Calculated properties

At the PW91 level, Si8C5Ge3 (space group Pm) (at 20 GPa) shows an average DOS within approximately ±0.4 eV of the Fermi level of 0.169 states/eV per atom. At the AM05 level, Ta5VC3N3 (space group Imm2) shows an average DOS within approximately ±0.4 eV of the Fermi level of 0.338 states/eV per atom. According to vdW-DF, Nb8Ni2SnSi (space group P422) (+2.25% biaxial strain in the (110) plane, other dimensions held) has an average DOS within approximately ±0.4 eV of the Fermi level of 0.944 states/eV per atom. According to DFT (PBEsol), ordered Ta₀.₂₅Nb₀.₇₅Se₂ (space group P2/m) (under biaxial strain of +1% in the (100) plane) has an average DOS within approximately ±0.4 eV of the Fermi level of 0.643 states/eV per atom, a strain energy E_s of 1.798 meV per atom and an avg. in-plane stress (+ = tension) of 1.454 GPa. According to r2SCAN+rVV10, Al₂B₄N₅P (space group Cm) (1.5 GPa) has an average DOS within approximately ±0.4 eV of the Fermi level of 0.081 states/eV per atom. According to DFT-LDA, ZnBi (space group Pbca) (under biaxial strain of +3% in the (001) plane) has an average DOS within approximately ±0.4 eV of the Fermi level of 0.143 states/eV per atom, a strain energy E_s of 12.23 meV per atom and an avg. in-plane stress (+ = tension) of 2.382 GPa. At the DFT-LDA level, In₃B₃N₅As (space group P3m1) shows an average DOS within approximately ±0.4 eV of the Fermi level of 0.174 states/eV per atom. According to MS2, Ag₂V₃S₆Te (space group P6̄2m) has an average DOS within approximately ±0.4 eV of the Fermi level of 0.447 states/eV per atom. At the DFT (PBEsol) level, Ta5NbN6 (space group R3) shows an average DOS within approximately ±0.4 eV of the Fermi level of 0.257 states/eV per atom. At the DFT (PBE) level, Mn3SnO (space group R-3m) shows an average DOS within approximately ±0.4 eV of the Fermi level of 0.745 states/eV per atom and a largest local magnetic moment (spin contribution) of 2.786 μB. According to DFT (PBEsol), MnFe₂PdB₂ (space group Cmm2) (under biaxial strain of +1% in the (100) plane) has an average DOS within approximately ±0.4 eV of the Fermi level of 0.781 states/eV per atom, a spin polarization around the Fermi energy of -2.82 %, a largest local magnetic moment (spin contribution) of 2.074 μB, a strain energy E_s of 2.593 meV per atom and an avg. in-plane stress (+ = tension) of 4.299 GPa. According to DFT (PBE), CoPtNi4Cu2 (space group P3m1) (at 7.5 GPa) has an average DOS within approximately ±0.4 eV of the Fermi level of 1.159 states/eV per atom, a spin polarization around the Fermi energy of -62.09 % and a largest local magnetic moment (spin contribution) of 1.757 μB. At the DFT-LDA level, PtMo3Te8 (space group Pmm2) (+1.5% biaxial strain in the (010) plane, other dimensions held) shows an average DOS within approximately ±0.4 eV of the Fermi level of 0.420 states/eV per atom. According to PBE+D3(BJ), cadmium(II) sulfide (space group P6̄m2) has an average DOS within approximately ±0.4 eV of the Fermi level of 0.179 states/eV per atom and an energy relative to zinc blende of 260.2 meV per atom. At the DFT-LDA level, Pb₆C₅Ge (space group P3m1) shows an average DOS within approximately ±0.4 eV of the Fermi level of 0.227 states/eV per atom. According to DFT (PBE), Ir3Ge7-type trimolybdenum heptaantimonide (remark: doubtful) has an average DOS within approximately ±0.4 eV of the Fermi level of 0.722 states/eV per atom. According to DFT (PBE), Ta3NbSi4C8 (space group I-4m2) has an average DOS within approximately ±0.4 eV of the Fermi level of 0.528 states/eV per atom. According to WC, lanthanum disilicide (space group P4₁32) has an average DOS within approximately ±0.4 eV of the Fermi level of 0.685 states/eV per atom. According to DFT (PBEsol), SrPdO₂ (space group P4/mmm) (remark: doubtful) has an average DOS within approximately ±0.4 eV of the Fermi level of 0.445 states/eV per atom. At the DFT (PBEsol) level, ZrNbN₂ (space group P3̄m1) shows an average DOS within approximately ±0.4 eV of the Fermi level of 0.401 states/eV per atom. According to DFT (PBE), ZrVO₄ (space group Pmc2₁) (ferromagnetic order) has an average DOS within approximately ±0.4 eV of the Fermi level of 0.192 states/eV per atom, a spin polarization around the Fermi energy of 88.15 % and a largest local magnetic moment (spin contribution) of 1.140 μB. At the DFT (PBEsol) level, TiVO₄ (space group P4̄2₁m) (under biaxial strain of +1% in the (001) plane) shows an average DOS within approximately ±0.4 eV of the Fermi level of 0.397 states/eV per atom, a spin polarization around the Fermi energy of 79.97 %, a largest local magnetic moment (spin contribution) of 0.920 μB, a strain energy E_s of 2.186 meV per atom and an avg. in-plane stress (+ = tension) of 3.807 GPa. According to DFT (PBE), W₂Co₂CS (space group Pmn2₁) (+3% [010] uniaxial strain, lateral dimensions fixed) has an average DOS within approximately ±0.4 eV of the Fermi level of 0.660 states/eV per atom, a strain energy E_s of 10.85 meV per atom and a stress along the uniaxial loading direction (positive for tension) of 9.746 GPa. At the DFT (PBE) level, Ni₂TeCS₂ (space group P2₁) (under biaxial strain of +0.5% in the (001) plane) shows an average DOS within approximately ±0.4 eV of the Fermi level of 0.555 states/eV per atom, a strain energy E_s of 0.304 meV per atom and an avg. in-plane stress (+ = tension) of 0.690 GPa. At the DFT-LDA level, Hf3Ni4 (space group R-3) (on the lattice of Ti3Ni4) shows an average DOS within approximately ±0.4 eV of the Fermi level of 0.606 states/eV per atom. According to rSCAN, Mo₃ReSe₈ (space group Pmm2) has an average DOS within approximately ±0.4 eV of the Fermi level of 0.222 states/eV per atom. At the DFT (PBEsol) level, PtPdTe₂Se₂ (space group P3m1) (+2% [112̄0] uniaxial strain) shows an average DOS within approximately ±0.4 eV of the Fermi level of 0.378 states/eV per atom, a strain energy E_s of 2.852 meV per atom and a stress along the uniaxial loading direction (positive for tension) of 2.134 GPa. According to DFT (PBEsol), MnFeNi₂ (space group Cmmm) has an average DOS within approximately ±0.4 eV of the Fermi level of 1.044 states/eV per atom and a largest local magnetic moment (spin contribution) of 2.803 μB. According to DFT (PBE), CuGe₂Sn₃O₆ (space group P4mm) (remark: doubtful) has an average DOS within approximately ±0.4 eV of the Fermi level of 0.136 states/eV per atom and a spin polarization around the Fermi energy of -3.66 %. At the AM05 level, MgAl (space group Fd3̄m) shows an average DOS within approximately ±0.4 eV of the Fermi level of 0.465 states/eV per atom. According to DFT (PBEsol), CrWVO₆ (space group P4̄2₁m) (under biaxial strain of +1.2% in the (001) plane) has an average DOS within approximately ±0.4 eV of the Fermi level of 0.367 states/eV per atom, a spin polarization around the Fermi energy of 38.85 %, a largest local magnetic moment (spin contribution) of 2.709 μB, a strain energy E_s of 3.365 meV per atom and an avg. in-plane stress (+ = tension) of 4.714 GPa. According to r2SCAN+rVV10, In2B4N5P (space group P3m1) has an average DOS within approximately ±0.4 eV of the Fermi level of 0.305 states/eV per atom.